gas-phase reaction CoCl(CO)4 → CoCl(CO)3 + CO; ωB97M(2)//PBE0-D3(BJ) (remark: this method missed its lab check; far from the other functionals; a ground state's spin is unsure); bond dissociation enthalpy, ΔH_298 161.6 kJ mol⁻¹
gas-phase reaction InMe2(SiH3) → InMe(SiH3) + Me; CCSD(T)//PBE0-D3(BJ) (remark: not checked against measurements); bond dissociation enthalpy, ΔH_298 260.7 kJ mol⁻¹
gas-phase reaction SiMe3(OCH2CF3) → SiMe3 + OCH2CF3; r2SCAN-D4//PBE0-D3(BJ) (remark: not checked against measurements); bond dissociation enthalpy, ΔH_298 467.2 kJ mol⁻¹
gas-phase reaction GeH2F2 → GeH2F + F; ωB97M(2)//PBE0-D3(BJ); bond dissociation enthalpy, ΔH_298 541.0 kJ mol⁻¹
the gas-phase reaction Fe(EtCp)2 → Fe(EtCp) + EtCp; ωB97M(2)//PBE0-D3(BJ) (remark: not checked against measurements; far from the other functionals; a ground state's spin is unsure); bond dissociation enthalpy, ΔH_298 624.3 kJ mol⁻¹
gas-phase reaction InMe2(OSiH3) → InMe(OSiH3) + Me; ωB97M-V//PBE0-D3(BJ) (remark: not checked against measurements); bond dissociation enthalpy, ΔH_298 265.9 kJ mol⁻¹; Gibbs free energy of reaction at 298 K and 1 bar 221 kJ mol⁻¹; Gibbs free energy of reaction at 500 K and 1 bar 189 kJ mol⁻¹; Gibbs free energy of reaction at 700 K and 1 bar 157 kJ mol⁻¹
gas-phase reaction WCl2(NMe2)4 → WCl(NMe2)4 + Cl; PBE0-D3(BJ) (remark: the functionals disagree widely); bond dissociation enthalpy, ΔH_298 290.8 kJ mol⁻¹; ΔS_rxn at 298 K and 1 bar 146 J/(mol K)
gas-phase reaction SiH2(NMe3) → SiH2 + NMe3; ωB97M-V//PBE0-D3(BJ) (remark: not checked against measurements); bond dissociation enthalpy, ΔH_298 138.3 kJ mol⁻¹; Gibbs free energy of reaction at 298 K and 1 bar 92 kJ mol⁻¹; Gibbs free energy of reaction at 500 K and 1 bar 61 kJ mol⁻¹; Gibbs free energy of reaction at 700 K and 1 bar 31 kJ mol⁻¹
the gas-phase reaction P(CF3)3 → P(CF3)2 + CF3; r2SCAN-D4//PBE0-D3(BJ); bond dissociation enthalpy, ΔH_298 265.7 kJ mol⁻¹
gas-phase reaction CuCp(PF3) → CuCp + PF3; r2SCAN-D4//PBE0-D3(BJ) (remark: this method missed its lab check); bond dissociation enthalpy, ΔH_298 232.9 kJ mol⁻¹
gas-phase reaction B(SiH3)3 → B(SiH3)2 + SiH3; PBE0-D3(BJ) (remark: not checked against measurements); bond dissociation enthalpy, ΔH_298 332.9 kJ mol⁻¹; ΔS_rxn at 298 K and 1 bar 154 J/(mol K)
the gas-phase reaction Hf(CH2Ph)Cl3 → HfCl3 + CH2Ph; ωB97M-V//PBE0-D3(BJ) (remark: not checked against measurements); bond dissociation enthalpy, ΔH_298 284.1 kJ mol⁻¹; Gibbs free energy of reaction at 298 K and 1 bar 232 kJ mol⁻¹; Gibbs free energy of reaction at 500 K and 1 bar 194 kJ mol⁻¹; Gibbs free energy of reaction at 700 K and 1 bar 156 kJ mol⁻¹
gas-phase reaction La(iPrCp)3 → La(iPrCp)2 + iPrCp; PBE0-D3(BJ) (remark: not checked against measurements); bond dissociation enthalpy, ΔH_298 406.8 kJ mol⁻¹; ΔS_rxn at 298 K and 1 bar 221 J/(mol K)
the gas-phase reaction MnCp(CO)2(PH3) → MnCp(CO)2 + PH3; ωB97M(2)//PBE0-D3(BJ) (remark: this method missed its lab check; far from the other functionals; a ground state's spin is unsure); bond dissociation enthalpy, ΔH_298 266.1 kJ mol⁻¹
the gas-phase reaction V(OiPr)4 → V(OiPr)3 + OiPr; r2SCAN-D4//PBE0-D3(BJ) (remark: not checked against measurements); bond dissociation enthalpy, ΔH_298 370.3 kJ mol⁻¹
gas-phase reaction Nb(SiH3)Cl4 → NbCl4 + SiH3; CCSD(T)//PBE0-D3(BJ) (remark: not checked against measurements); bond dissociation enthalpy, ΔH_298 144.4 kJ mol⁻¹
gas-phase reaction Pt(PMe3)4 → Pt(PMe3)3 + PMe3; ωB97M-V//PBE0-D3(BJ) (remark: not checked against measurements); bond dissociation enthalpy, ΔH_298 105.1 kJ mol⁻¹; Gibbs free energy of reaction at 298 K and 1 bar 43 kJ mol⁻¹; Gibbs free energy of reaction at 500 K and 1 bar -1 kJ mol⁻¹; Gibbs free energy of reaction at 700 K and 1 bar -45 kJ mol⁻¹
gas-phase reaction ReCp(vtms)(CO)2 → ReCp(vtms)(CO) + CO, vtms: vinyltrimethylsilane; r2SCAN-D4//PBE0-D3(BJ) (remark: not checked against measurements); bond dissociation enthalpy, ΔH_298 241.9 kJ mol⁻¹
gas-phase reaction AsH2(NHMe) → AsH2 + NHMe; ωB97M-V//PBE0-D3(BJ) (remark: not checked against measurements); bond dissociation enthalpy, ΔH_298 245.5 kJ mol⁻¹; Gibbs free energy of reaction at 298 K and 1 bar 196 kJ mol⁻¹; Gibbs free energy of reaction at 500 K and 1 bar 162 kJ mol⁻¹; Gibbs free energy of reaction at 700 K and 1 bar 129 kJ mol⁻¹
gas-phase reaction AsH2Cl → AsH2 + Cl; ωB97M(2)//PBE0-D3(BJ); bond dissociation enthalpy, ΔH_298 307.2 kJ mol⁻¹
gas-phase reaction Cr(CO)5(PMe3) → Cr(CO)4(PMe3) + CO; CCSD(T)//PBE0-D3(BJ) (remark: the program warned about an electronic state); bond dissociation enthalpy, ΔH_298 182.4 kJ mol⁻¹
the gas-phase reaction Cu(hfac)(NMe3) → Cu(hfac) + NMe3, hfac: hexafluoroacetylacetonato; PBE0-D3(BJ) (remark: this method missed its lab check); bond dissociation enthalpy, ΔH_298 142.3 kJ mol⁻¹; ΔS_rxn at 298 K and 1 bar 161 J/(mol K)
the gas-phase reaction Si(OMe)3(OSiH3) → Si(OMe)2(OSiH3) + OMe; PBE0-D3(BJ) (remark: not checked against measurements); bond dissociation enthalpy, ΔH_298 487.6 kJ mol⁻¹; ΔS_rxn at 298 K and 1 bar 184 J/(mol K)
the gas-phase reaction AuMe(vtms) → AuMe + SiMe3(vinyl), vtms: vinyltrimethylsilane; PBE0-D3(BJ) (remark: this method missed its lab check); bond dissociation enthalpy, ΔH_298 130.2 kJ mol⁻¹; ΔS_rxn at 298 K and 1 bar 152 J/(mol K)